First-principles data

At the GGA-PBEsol level, AlRuLa₂O₆ [R3̄] (-1.5% [0001] uniaxial strain) shows a mean transverse strain of 0.482 %.

At the GGA-PBE level, Ti₂ZrPb₃O₉ [Cmm2] (pressurized to 2.5 GPa) shows a volume of 13.6 Å³ per atom.

According to SCAN, SnSiO₄ [Cmmm] has a calculated smallest direct gap of 2.948 eV.

According to GGA-PBEsol, Al₅P₃As₂ [I4̄m2] has a calculated smallest direct gap of 1.487 eV.

According to revPBE+D3(BJ), SrSbBr [Fmmm] has an energy of formation of -1.30 eV per atom.

At the r²SCAN level, In₆SbAs₂P₃ [P31m] (biaxial ε∥ = +2%, (0001) plane) shows a volume of 28.9 Å³ per atom.

According to GGA-PBE, NbRuCa₂O₆ [I4/m] (same cell size and shape as Sr₂RuNbO₆) has a density of states within about 0.2 eV of the Fermi level of 0.393 states/eV per atom, a spin polarisation near the Fermi level of -94.07 % and a largest spin moment on one atom of 0.778 μB.

At the GGA-PBEsol level, CrRb₃Cl₆ [I4/mmm] shows a largest spin moment on one atom of 2.821 μB.